Mn2TiO6 [P2_1, no. 4]
functional: r²SCAN+U
net moment: 0.00 μB/atom

Ca3LaMnBi5 [P2_1/m, no. 11]
functional: DFT (r2SCAN)
net moment: 0.00 μB/atom